First-principles data

## Ta2WTi2 (space group I4mm, no. 107)
optB88-vdW results
DOS within ~0.2 eV of EF: 1.763 states/eV per atom

## L12 FeCu3
HSE06 results
remark: not the ground state
DOS within ~0.2 eV of EF: 0.812 states/eV per atom
spin polarization near the Fermi level: -66.18 %
maximum local spin moment: 3.424 Bohr magnetons

## PtNO2F6 (space group Cmmm, no. 65), at p = 1 GPa
TM results
DOS within ~0.2 eV of EF: 0.601 states/eV per atom
spin polarization near the Fermi level: -83.91 %
maximum local spin moment: 0.470 Bohr magnetons

## Rh2Al3 (space group P-3m1, no. 164), at the lattice parameters of Pt2Al3
r²SCAN results
DOS within ~0.2 eV of EF: 0.567 states/eV per atom

## LaHf2Ni (space group P4/mmm, no. 123)
PBEsol results
DOS within ~0.2 eV of EF: 1.074 states/eV per atom
Hill-averaged shear modulus GH: 38.13 GPa
Young's modulus (Voigt–Reuss–Hill average): 99.35 GPa
C11: 148.1 GPa
C12: 66.52 GPa
C13: 57.90 GPa

## ordered CdS0.75Se0.25 (space group I4/mmm, no. 139), uniaxially strained by +1% along [100]
LDA results
DOS within ~0.2 eV of EF: 0.230 states/eV per atom

## ZnAl2B6 (space group P6/mmm, no. 191)
HSE12s+SOC results
DOS within ~0.2 eV of EF: 0.081 states/eV per atom

## MoRu5 (space group P-62m)
MS0 results
DOS within ~0.2 eV of EF: 0.753 states/eV per atom

## NbNi (space group P4/mmm, no. 123), at the lattice parameters of NbPt
LDA results
DOS within ~0.2 eV of EF: 0.996 states/eV per atom
average band velocity magnitude at EF: 4.076 10⁵ m/s
maximum local spin moment: 0.000 Bohr magnetons

## NiMgZn5 (space group P4/mmm, no. 123), at the lattice parameters of NiAgZn5
r²SCAN results
DOS within ~0.2 eV of EF: 0.344 states/eV per atom

## ordered Hf0.5Ti0.5Ru (space group Fm-3m, no. 225), (001) in-plane biaxial strain of +2.4%
r²SCAN results
DOS within ~0.2 eV of EF: 0.198 states/eV per atom
average band velocity magnitude at EF: 4.669 10⁵ m/s
total energy per atom referenced to zero strain: 25.76 meV per atom
half-trace of the in-plane stress tensor (compression negative): 10.60 GPa

## RuNi3Al4 (space group P4/mmm, no. 123)
HSE06 results
DOS within ~0.2 eV of EF: 0.232 states/eV per atom
Hill-averaged shear modulus GH: 109.0 GPa
Young's modulus (Voigt–Reuss–Hill average): 272.4 GPa
C11: 289.6 GPa
C12: 145.7 GPa
C13: 103.4 GPa

## Ti2HfRh3 (space group P4/mmm), on the lattice of Ti2NbRh3
r²SCAN results
DOS within ~0.2 eV of EF: 0.874 states/eV per atom
polarization-averaged intraband plasma energy: 4.093 eV
unscreened plasma energy in the basal plane: 4.516 eV
Drude plasma energy ħω_p along the c axis: 3.079 eV
ρ × λ (directional average): 11.22 10⁻¹⁶ Ω m²
basal-plane ρλ: 9.475 10⁻¹⁶ Ω m²

## Ba2CrTeO6 (space group Fm-3m, no. 225)
LDA results
DOS within ~0.2 eV of EF: 0.351 states/eV per atom
spin polarization near the Fermi level: 46.52 %
maximum local spin moment: 2.951 Bohr magnetons

## ZrTiMo2Si4 (space group Pm, no. 6)
TM results
DOS within ~0.2 eV of EF: 0.525 states/eV per atom

## Pt3Au2Cu (space group P-3m1, no. 164)
LDA results
DOS within ~0.2 eV of EF: 0.540 states/eV per atom

## Tm2In (space group P63/mmc, no. 194)
HISS results
remark: doubtful: the cells may be in different spin or electronic states, so their differences needn't come from the stated change
DOS within ~0.2 eV of EF: 0.527 states/eV per atom
spin polarization near the Fermi level: -29.37 %
maximum local spin moment: 1.135 Bohr magnetons

## A15 V3Sn, -1.5% [110] uniaxial strain, lateral dimensions fixed
PBEsol+SOC results
DOS within ~0.2 eV of EF: 1.602 states/eV per atom

## Ru (space group R-3m)
LDA (VWN) results
DOS within ~0.2 eV of EF: 0.864 states/eV per atom
average band velocity magnitude at EF: 5.433 10⁵ m/s

## HfIrAuSn (space group I-4m2, no. 119), at the lattice parameters of HfIrRhSn
r²SCAN results
DOS within ~0.2 eV of EF: 0.254 states/eV per atom
average band velocity magnitude at EF: 3.791 10⁵ m/s

## Au3Li (space group P4/mmm, no. 123), at the lattice parameters of Au3Zn
LDA results
DOS within ~0.2 eV of EF: 0.301 states/eV per atom

## copper (space group R-3m, no. 166)
HSE06 results
DOS within ~0.2 eV of EF: 0.239 states/eV per atom
average band velocity magnitude at EF: 13.40 10⁵ m/s

## Ca2Rh2Zn (space group Immm)
HSE06 results
DOS within ~0.2 eV of EF: 0.263 states/eV per atom

## Sc3IrIn2Al3 (space group P-62m, no. 189)
HSE12 results
DOS within ~0.2 eV of EF: 0.278 states/eV per atom

## Mn2Ge (space group P63/mmc, no. 194), +4.5% shear, axes [0001] and [11-20]
r²SCAN+rVV10 results
DOS within ~0.2 eV of EF: 0.467 states/eV per atom
spin polarization near the Fermi level: -13.81 %
maximum local spin moment: 3.418 Bohr magnetons
total energy per atom referenced to zero strain: 5.020 meV per atom
σ_shear: 2.624 GPa

## Pb2Hg2SeTe3 (space group R-3m, no. 166)
LDA results
remark: doubtful
DOS within ~0.2 eV of EF: 0.291 states/eV per atom

## AgCu5 (space group P4/mmm, no. 123)
HISS results
DOS within ~0.2 eV of EF: 0.223 states/eV per atom

## Ti4W3Al (space group Pmmm)
r²SCAN results
DOS within ~0.2 eV of EF: 0.999 states/eV per atom

## ScCu2 (space group P6/mmm, no. 191)
rSCAN results
DOS within ~0.2 eV of EF: 0.648 states/eV per atom
average band velocity magnitude at EF: 4.676 10⁵ m/s

## CuInNO (space group Pmc21)
LDA results
DOS within ~0.2 eV of EF: 0.558 states/eV per atom

## BaPtZnIn (space group R3m, no. 160), +1.5% [0001] uniaxial strain, lateral dimensions fixed
HSE12s+SOC results
DOS within ~0.2 eV of EF: 0.456 states/eV per atom
average band velocity magnitude at EF: 5.172 10⁵ m/s

## CdSnTe2 (space group R-3m, no. 166), at the lattice parameters of MgSnTe2
r²SCAN results
DOS within ~0.2 eV of EF: 0.219 states/eV per atom
average band velocity magnitude at EF: 5.858 10⁵ m/s
polarization-averaged intraband plasma energy: 2.501 eV
unscreened plasma energy in the basal plane: 2.466 eV
Drude plasma energy ħω_p along the c axis: 2.570 eV
ρ × λ (directional average): 49.55 10⁻¹⁶ Ω m²